Calculated properties

HSE06 hybrid DFT predicts that Sr9Ni7O21 (P1) has a calculated smallest direct gap of 2.60 eV.
r2SCAN+rVV10 gives PbIn2NpBr8 (P2/m) a cell volume per atom of 37.0 Å3/atom.
r2SCAN+U predicts that Ba2MnUO6 (Fm-3m) has an unsigned on-site spin magnetic moment (Mn, w/ SOC) of 4.16 μ_B, an unsigned on-site spin magnetic moment (U, w/ SOC) of 0.20 μ_B and a net spin moment with SOC of 4.98 μB per formula unit.
r2SCAN shifted to the HSE06 gap gives Ba2CrNpS6 (C2/m) a RI (long-wavelength limit) of 3.06, an ε∞ of 9.38, an optical constant n at 589 nm of 2.94, a Δn (long-wavelength limit) of 0.051, an optical anisotropy Δn (589 nm) of 0.204 and a photon energy hν at the 1 per micron onset of direct absorption of 1.13 eV.
r2SCAN+rVV10 predicts that MgInAs (R-3m) has an ε2^inter(3 eV) of 16 and an ε2^inter(5 eV) of 7.7.
r2SCAN meta-GGA gives BaNd2Mo4O16 (C2/c) a hole effective mass at 2° from the normal to the bc plane of 3.8 m0, a hole mass along the b-axis of 6.4 m0 and a valence-band hole effective mass at an angle of 2° to c of 12 m0.
r2SCAN meta-GGA gives Nb2Ga3 (Fdd2) a Nb 4d orbital occupancy per atom of 4.4, an occupied Nb 4d band centre relative to EF of -2.54 eV, a Ga 4s orbital occupancy per atom of 0.9, an occupied Ga 4s band centre relative to EF of -7.54 eV, a Ga 4p orbital occupancy per atom of 2.1 and an occupied Ga 4p band centre relative to EF of -4.13 eV.
r2SCAN+rVV10 predicts that Ba(OH)Br·4H2O (P-1) has a mh* (6° from c*) of 2.8 m0 and a m* of holes at 7° from the a-axis of 22 m0.
r2SCAN meta-GGA gives La2Mg4NiRu (Amm2) an ωp of 2.69 eV, a square root of the mean-square Fermi velocity of 3.14 ×10⁵ m/s, a ρλ of 23.0 ×10⁻¹⁶ Ω m², a minimum plasma frequency of 2.39 eV, a maximum plasma energy ħω_p of 3.09 eV and a ρλ along the most favorable axis of 18.3 ×10⁻¹⁶ Ω m².
r2SCAN+rVV10 gives Tl2CdTiO4 (Pmn21) a formation energy relative to the convex hull of 65 meV per atom, an atomization energy per atom of 4.63 eV atom⁻¹, a crystal density of 7.06 g/cm^3 and a formation energy E_f calculated with spin–orbit coupling (SOC) of -1.796 eV atom⁻¹.
HSE06 hybrid DFT gives RbPb2CeBr8 (P2/m) a largest unsigned sphere-projected magnetic moment among cerium sites of 0.99 μ_B.
r2SCAN meta-GGA gives BaPr2PtO5 (P4/mbm) an electron band mass of 0.72 m0.
r2SCAN+rVV10 gives Y4AuTeSe2 (P2/m) a perceptual lightness L* of 66, an a* coordinate in CIELAB color space of 0.00, a b* coordinate in CIELAB colour space of 10 and a C* (CIELAB color) of 10.
r2SCAN meta-GGA gives CoSnS (P21/c) an effective mass mn* for electrons 6° away from the c axis of 0.62 m0, an electron effective mass along b of 4.1 m0 and a me* at 6° from the (100) plane normal of 4.2 m0.
r2SCAN meta-GGA gives Zr2Rh2In3 (C2/m) a perceptual lightness L* of 75, an a* coordinate in CIELAB color space of 3, a b* coordinate in CIELAB colour space of 0.00 and a C* (CIELAB color) of 3.
r2SCAN meta-GGA gives Ca2PbO4 (Pbam) a 11 component of the elastic stiffness tensor in Voigt notation of 241 GPa, a 12 component of the elastic stiffness tensor in Voigt notation of 76.4 GPa, a 13 component of the elastic stiffness tensor in Voigt notation of 60.1 GPa, a 22 component of the elastic stiffness tensor in Voigt notation of 157 GPa, a 23 component of the elastic stiffness tensor in Voigt notation of 89.5 GPa and a 33 component of the elastic stiffness tensor in Voigt notation of 222 GPa.
r2SCAN meta-GGA predicts that TiAuGa2 (Cmcm) has a mean imaginary part of the interband dielectric function from 800 to 2500 nm of 38.
r2SCAN+rVV10 gives Ac2SnI2 (R-3m) an EFG Vzz (Ac) of 4.27 ×10²¹ V/m², an Ac-site field-gradient asymmetry parameter of 0.00, an EFG Vzz (Sn) of 0.45 ×10²¹ V/m², a Sn-site field-gradient asymmetry parameter of 0.00, an EFG Vzz (I) of -3.32 ×10²¹ V/m² and an I-site field-gradient asymmetry parameter of 0.00.
r2SCAN meta-GGA predicts that Na2TiO3 (C2/c) has an electron band mass of 3.10 m0.
r2SCAN shifted to the HSE06 gap predicts that Tl2ZrF6 (P42/mnm) has a no(589 nm) of 1.64 and an index of refraction along c at a wavelength of 589 nm of 1.67.
r2SCAN meta-GGA predicts that Sc2RuGeSi (C2/m) has a modulus of elasticity in shear of 71.8 GPa, a Young's modulus of elasticity of 181 GPa, a ν of 0.26, a crystal density of 5.54 g/cm^3, a bulk modulus of elasticity of 124 GPa and a universal anisotropy index (5G_V/GR + KV/KR − 6) of 0.17.
r2SCAN+rVV10 shifted to the HSE06 gap predicts that Ba3Pr2UAs6 (C2/m) has a RI (long-wavelength limit) of 3.53, an ε∞ of 12.4, an optical constant n at 589 nm of 3.51, a Δn (long-wavelength limit) of 0.208, an optical anisotropy Δn (589 nm) of 0.357 and a photon energy hν at the 1 per micron onset of direct absorption of 1.08 eV.
r2SCAN meta-GGA gives Am(HF)(BF4)2F (P21/m) a mean net atomic charge of Am from Bader analysis of 2.43 e, a mean net atomic charge of B from Bader analysis of 2.53 e, a mean net atomic charge of H from Bader analysis of 0.77 e and a mean net atomic charge of F from Bader analysis of -0.83 e.
r2SCAN+U gives Sr4Mo3O10 (Immm) a 11 component of the elastic stiffness tensor in Voigt notation of 388 GPa, a 12 component of the elastic stiffness tensor in Voigt notation of 70.1 GPa, a 13 component of the elastic stiffness tensor in Voigt notation of 89.5 GPa, a 22 component of the elastic stiffness tensor in Voigt notation of 286 GPa, a 23 component of the elastic stiffness tensor in Voigt notation of 101 GPa and a 33 component of the elastic stiffness tensor in Voigt notation of 272 GPa.